Simulation summary

| Crystal | Symmetry | Case | Theory | Density of states within about 0.2 eV of the Fermi energy [states/eV per atom] |
|---|---|---|---|---|
| BaCuBi | P6₃/mmc | under an applied pressure of 1 GPa | r²SCAN+rVV10 | 0.087 |
| Sr₂BiNbO₆ | P4/mmm | - | WC | 0.122 |